First-principles data

NbWMo2 (space group Fm-3m)
functional: MACE-MPA-0 (machine-learned potential)
bulk modulus B: 317 GPa

RbK2Cu3Sb2 (space group R-3m), on the lattice of RbK2Cu3As2
functional: PET-MAD-S 1.6 (machine-learned potential)
bulk modulus B: 40 GPa

ZrPdSi (space group Pnma)
functional: DFT (r2SCAN)
bulk modulus B: 172 GPa

AuIn3P2Te2 (space group P-4m2)
functional: N12
bulk modulus B: 57 GPa

Mg2In3GaO8 (space group R-3m)
functional: SevenNet-0 (machine-learned potential)
bulk modulus B: 135 GPa

LiNbRuGe (space group F-43m), lattice parameters set to LiNbRuSi values
functional: DFT (r2SCAN)
bulk modulus B: 208 GPa

La4CSeS (space group Imma)
functional: PET-MAD-S 1.6 (machine-learned potential)
bulk modulus B: 58 GPa

MgZrGa6 (space group Cm)
functional: PET-OMAD-S (machine-learned potential)
bulk modulus B: 82 GPa

NiO2F (space group C2221)
functional: DFT (r2SCAN)
bulk modulus B: 117 GPa

NbMnPt4Al2 (space group P4/mmm)
functional: PET-OMat-S (machine-learned potential)
remark: not the ground state
bulk modulus B: 180 GPa

In3Al2Sb2As3 (space group Imm2)
functional: PET-MAD-S 1.6+D3(BJ) (machine-learned potential)
bulk modulus B: 56 GPa

Al7P2Bi3Sb2 (space group Cm)
functional: PET-MAD-S 1.6 (machine-learned potential)
bulk modulus B: 54 GPa